Simulation summary

r2SCAN+rVV10 predicts that the etch step *OH + *OH → *O + H2O(g) (H2O forming from OH and a neighbouring OH; once the site has reacted with 2 HF) on bare (001) surface of monoclinic ZrO2 (1.07 nm² supercell) (remark: the surface is metastable, as it has a lower form) has a change in the slab's outward dipole per simulation cell on going from the unreacted surface to the saddle point of 0.10 e Å, a vacuum-referenced energy of the slab's highest occupied state after reaction and desorption of any volatile product of -7.57 eV, a vacuum-aligned lowest unoccupied level of the product slab, free of gaseous products of -3.59 eV and a dipole moment change Δμz per cell (z pointing out of the surface, after minus before the step, any volatile product removed) of -0.10 e Å.

r2SCAN+rVV10 predicts that the etch step (*Si)2(*SiCl)SiCl + Cl(g) → (*Si)2SiCl2 + *SiCl• (Cl• breaking the Si-Si dimer bond; biaxially strained by +2%) on Si(100)-(2×1) slab fully Cl-capped at the dimers, one Cl per dimer atom (surface unit cell of 1.23 nm²) (remark: not checked against measurements; without the halogen atom's spin-orbit coupling) has a binding energy of the reactant on the surface before reaction (negative if bound) of -0.30 eV and an energy of the product relative to the separated reactants of -1.80 eV.

LC-ωPBE-D3(BJ)/SMD//B3LYP-D4 predicts that the aqueous cleavage of the Si-O bond of Si(OSiH3)3-OH (a cluster model of SiO2) by water (helped by NH3) (3 further explicit waters, etchant at 1 mol/L, associative path) (remark: this method missed its lab check) has a Gibbs free energy barrier at 25 °C (largest rise from the reactants or any preceding minimum) of 63.2 kJ/mol and a log10(k_Eyring/s⁻¹) per bond at 25 °C with 1 mol/L etchant of 1.7.

r2SCAN predicts that a vacancy on the oxygen sublattice paired with hydrogen in an interstitial position in rhombohedral lanthanum aluminium oxide [R-3c] (charge +1, atom: Al with 5 O at 1.83 to 1.88 Å, 2.0 Å from the defect) (remark: the H fills the vacancy) has a ground-state Bader charge of Al of 2.49 e and a change in Al Bader charge relative to the perfect crystal of -0.03 e.

RPBE predicts that H at the Σ5 (310)[001] symmetric tilt grain boundary in fcc Au (one solute atom per 0.54 nm²) (remark: the same calculation in r2SCAN missed its lab check) has a minimum segregation energy over all sites, relative to an interstitial site in bulk Au (negative if bound) of -0.35 eV.

transition-state theory on RPBE with PBEsol's prefactor gives a single Ti adatom on the W(211) surface (remark: the same calculation in r2SCAN+rVV10 missed its lab check on barriers; the prefactor is assumed, and may be tenfold off) an exchange rate per path with a surface atom at 25 °C of 9.2e-23 s⁻¹, an exchange rate per path with a surface atom at 100 °C of 8.3e-16 s⁻¹, an exchange rate per path with a surface atom at 250 °C of 7.1e-08 s⁻¹ and an exchange rate per path with a surface atom at 400 °C of 0.0018 s⁻¹.

r2SCAN gives near-interfacial O_i defect in an a-Al2O3/a-InGa3Zn2O8 stack (0.2 Å inside a-InGa3Zn2O8 from interface 1, coordinated by 1 O (q = +2) or by 2 Ga and 2 Zn (q = -2)) (remark: one site in one model; includes a wider rearrangement of the stack; the defect moves or rebonds away from this site; the same calculation in HSE06 missed its lab check) an effective electron correlation energy, U_eff, of the defect in charge state +1 of 0.51 eV.

PBEsol on rescaled r2SCAN geometries predicts that a free-standing 0.18 nm thick (100) film of Mo3Si [Pm-3n] (1 atomic layer, both faces Mo/Si-terminated, 300 K, current along the less conductive in-plane <100> axis) (remark: not checked against measurements; partly reconstructed from the ideal cut; functionals differ widely on its moments; very sensitive to the Fermi level) has a ballistic conductance per width G/W at -0.2 eV relative to the Fermi level of 1.60 G₀/nm, a ballistic conductance per width G/W at -0.1 eV relative to the Fermi level of 1.06 G₀/nm, a ballistic conductance per width G/W at +0.1 eV relative to the Fermi level of 2.22 G₀/nm and a ballistic conductance per width G/W at +0.2 eV relative to the Fermi level of 2.90 G₀/nm.